Computed values

When melt-quenched amorphous La0.5Nb0.19Hf0.17Bi0.14Ox is calculated with r2SCAN meta-GGA (remark: a learned potential made the glass), the ε_s is 22.9.
When melt-quenched amorphous B0.62Al0.3Zn0.08Ox is calculated with r2SCAN meta-GGA (remark: a learned potential made the glass), the ε_s is 5.16.
We ran r2SCAN meta-GGA on amorphous Ge25Te50S25 (remark: a learned potential made the glass) and found that its ε_s is 17.0.
When melt-quenched amorphous Si0.64B0.21P0.15Ox is calculated with r2SCAN meta-GGA (remark: a learned potential made the glass), the ε_s is 3.84.
We ran r2SCAN meta-GGA on melt-quenched amorphous germanium-selenium-sulfur (10 at.% Ge, 50 at.% Se and 40 at.% S) (remark: a learned potential made the glass) and found that its ε_s is 6.07.
When melt-quenched amorphous BCNH (atomic ratio B:C:N:H = 45:5:40:10, 2.497 g/cc) is calculated with r2SCAN meta-GGA (remark: a learned potential made the glass), the ε_s is 7.51.
When melt-quenched amorphous Zr0.64Zn0.36Ox is calculated with r2SCAN meta-GGA (remark: a learned potential made the glass), the ε_s is 21.4.
When melt-quenched amorphous silicon yttrium oxynitride (Si0.72Y0.28O1.029N0.554) is calculated with r2SCAN meta-GGA (remark: a learned potential made the glass), the ε_s is 9.90.
When melt-quenched amorphous Si0.53Al0.34P0.13Ox is calculated with r2SCAN meta-GGA (remark: a learned potential made the glass), the ε_s is 4.90.
When melt-quenched amorphous tin indium oxide (In/(Sn+In) = 0.28) is calculated with r2SCAN meta-GGA (remark: a learned potential made the glass), the ε_s is 16.3.
When melt-quenched amorphous La0.5Hf0.38Bi0.12Ox is calculated with r2SCAN meta-GGA (remark: a learned potential made the glass), the ε_s is 22.7.
We ran r2SCAN meta-GGA on melt-quenched amorphous silicon aluminum calcium oxynitride (Si0.66Al0.24Ca0.1O0.985N0.53) (remark: a learned potential made the glass) and found that its ε_s is 7.23.
We ran r2SCAN meta-GGA on melt-quenched amorphous Nb0.5Hf0.23La0.19Al0.08Ox (remark: a learned potential made the glass) and found that its ε_s is 20.3.
When melt-quenched amorphous zirconium lanthanum oxynitride (Zr0.92La0.08O1.817N0.096) is calculated with r2SCAN meta-GGA (remark: a learned potential made the glass), the ε_s is 23.5.
We ran r2SCAN meta-GGA on melt-quenched amorphous Zn0.42Ga0.29Ge0.29Ox (remark: a learned potential made the glass) and found that its ε_s is 11.0.
We ran r2SCAN meta-GGA on melt-quenched amorphous Ca0.38Si0.32Al0.3Ox (remark: a learned potential made the glass) and found that its ε_s is 9.59.
We ran r2SCAN meta-GGA on melt-quenched amorphous germanium-selenium (40 at.% Ge and 60 at.% Se) (remark: a learned potential made the glass) and found that its ε_s is 13.0.
We ran r2SCAN meta-GGA on melt-quenched amorphous germanium-tellurium (25 at.% Ge and 75 at.% Te) (remark: a learned potential made the glass) and found that its ε_s is 34.1.
When amorphous B52Al48 oxynitride with 30% N is calculated with r2SCAN meta-GGA (remark: a learned potential made the glass), the ε_s is 6.77.
We ran r2SCAN meta-GGA on melt-quenched amorphous Hf0.49Ta0.32Lu0.19Ox (remark: a learned potential made the glass) and found that its ε_s is 18.1.
We ran r2SCAN meta-GGA on melt-quenched amorphous Zn0.67W0.2In0.13Ox (remark: a learned potential made the glass) and found that its ε_s is 15.4.
When melt-quenched amorphous Zn0.53Si0.3W0.17Ox is calculated with r2SCAN meta-GGA (remark: a learned potential made the glass), the ε_s is 8.43.
When amorphous Ti91Nb9 oxide is calculated with r2SCAN meta-GGA (remark: a learned potential made the glass), the ε_s is 30.6.
We ran r2SCAN meta-GGA on melt-quenched amorphous Te0.37As0.33Ge0.3 (remark: a learned potential made the glass) and found that its ε_s is 23.6.
We ran r2SCAN meta-GGA on melt-quenched amorphous Ta0.82Zr0.12Ti0.06Ox (remark: a learned potential made the glass) and found that its ε_s is 17.7.
When melt-quenched amorphous HfSiOx (Hf:Si = 61:39) is calculated with r2SCAN meta-GGA (remark: a learned potential made the glass), the ε_s is 12.3.
When melt-quenched amorphous Si0.7Li0.3Ox is calculated with r2SCAN meta-GGA (remark: a learned potential made the glass), the ε_s is 5.33.
We ran r2SCAN meta-GGA on melt-quenched amorphous Si0.68B0.26Mg0.06Ox (remark: a learned potential made the glass) and found that its ε_s is 4.23.
We ran r2SCAN meta-GGA on a-C57H8Si35 (ρ = 2.580 g/cm³) (remark: a learned potential made the glass) and found that its ε_s is 11.1.
When melt-quenched amorphous Zn0.79W0.16Hf0.05Ox is calculated with r2SCAN meta-GGA (remark: a learned potential made the glass), the ε_s is 15.6.
We ran r2SCAN meta-GGA on melt-quenched amorphous boron-nitrogen (50 at.% B and 50 at.% N, 2.735 g/cc) (remark: a learned potential made the glass) and found that its ε_s is 7.79.
We ran r2SCAN meta-GGA on melt-quenched amorphous silicon aluminum oxynitride (Si0.91Al0.09O0.434N1.014) (remark: a learned potential made the glass) and found that its ε_s is 7.67.